| Compound | Space group | System | Method | Remark | ⁵³Cr hyperfine tensor eigenvalue with the smallest absolute value [MHz] | Intermediate-magnitude principal value of the ⁵³Cr hyperfine tensor [MHz] | ⁵³Cr A-tensor principal component of largest magnitude [MHz] | Core-polarisation term in a_iso(⁵³Cr) [MHz] |
|---|---|---|---|---|---|---|---|---|
| diamond cubic Si | Fd-3m | Zn on Si's site next to interstitial Cr, charge 0, spin 2, about Cs symmetry, nucleus: Cr with 1 Zn at 2.45 Å and 9 Si at 2.54 to 2.84 Å, part of the defect and with the most spin | DFT-HSE06 | transition-metal guests' couplings missed their lab check; the orbital term is left out, and may be large | 10.4 | 18.6 | 19.2 | 49.8 |